Formula	Symmetry	Case	experimental value	Functional	Remark	Result
VTaC2	R-3m	-	-	PBEsol	-	density of electronic states g(E) within roughly 0.2 eV on either side of the Fermi level 0.420 states/eV per atom; average v<sub>F</sub> 4.790 10⁵ m/s
Ga<sub>2</sub>AsSb(11-20) surface	P3m1	4.2 Å thick film	-	PBE	-	mean nearest-neighbour (NN) spacing 2.493 Å; film thickness (nucleus to nucleus) 2.902 Å; shortest nearest-neighbor distance 2.444 Å
PtNiSi	F-43m	(110) surface, 7.8 Å film	-	LDA	-	density of electronic states g(E) within roughly 0.2 eV on either side of the Fermi level 0.525 states/eV per atom
ThCu2Si2	I4/mmm	neutral Cu vacancy, 25-atom cell, from the pure elements	-	AM05	doubtful: it includes the strain energy of another functional's geometry	defect formation enthalpy ΔH<sub>f</sub> 1.24 eV
ScInCS	P3m1	neutral C monovacancy (VC), supercell size: 36 atoms	-	PBE	-	theoretical largest energy gap near the Fermi level 0.513 eV; theoretical HOMO-LUMO energy gap ΔE<sub>HL</sub> 0.000 eV
SnGe	Pmma	neutral Sn antisite on the Ge site (SnGe), 32-atom cell, Ge-rich growth conditions	-	PBEsol	doubtful: it includes the strain energy of another functional's geometry	defect formation enthalpy ΔH<sub>f</sub> -0.13 eV
CsCl-type cesium iodide(110) surface	-	16.5 Å thick film	CsI (Pm-3m): ionisation energy 6.45 eV (photoelectric threshold)	PBE+rVV10L	-	E<sub>vac</sub> − E<sub>VBM</sub> 4.96 eV
KYSO	P2/m	-	-	mBJ	-	average electron effective mass 0.67 m0